ZrPdGa2 in Pnma, (010) surface | DFT-r2SCAN | vacuum work function 4.38 eV
Ba2Ni2Rh in R-3m, (0001) surface, no spin | DFT-r2SCAN | vacuum work function 2.70 eV
rhombohedral Rh₄Fe₃Si in R-3m, (01-15)-oriented surface | DFT-r2SCAN | vacuum work function 4.45 eV
tetragonal In₇Pt₂Zr in I4/mmm, (103)-oriented surface | DFT-r2SCAN | vacuum work function 3.98 eV
MAX-phase GaTi₂N, (10-12)-oriented surface | DFT-r2SCAN | vacuum work function 3.56 eV
tetragonal InPd₇ in I4/mmm, (112)-oriented surface | DFT-r2SCAN | vacuum work function 4.76 eV
monoclinic Ho₂C₂Se in C2/c, (31-1)-oriented surface | DFT-r2SCAN | vacuum work function 2.99 eV
orthorhombic Sn₃Mg₇O₂ in Cmmm, (010)-oriented surface | DFT-r2SCAN | vacuum work function 4.41 eV
trigonal AlCu₈Si₂ in P-3m1, (0001)-oriented surface | DFT-r2SCAN | vacuum work function 4.19 eV
orthorhombic Ru₅Si₃ in Pbam, (041)-oriented surface | DFT-r2SCAN | vacuum work function 4.83 eV
rhombohedral Al₃ReY₂ in R-3m, (02-21)-oriented surface | r2SCAN+rVV10 | vacuum work function 3.63 eV
B19 CdMg, (111)-oriented surface | DFT-r2SCAN | vacuum work function 3.93 eV
TiTa5C6 in C2/m, (131) surface | DFT-r2SCAN | vacuum work function 3.53 eV
MoSi2-type CuHf₂, (103)-oriented surface | DFT-r2SCAN | vacuum work function 4.12 eV
MAX-phase GaMn₂C, (10-10)-oriented surface | r2SCAN+rVV10 | vacuum work function 4.42 eV
monoclinic Hf₃C₂O in C2/m, (10-2)-oriented surface | DFT-PBEsol | vacuum work function 2.75 eV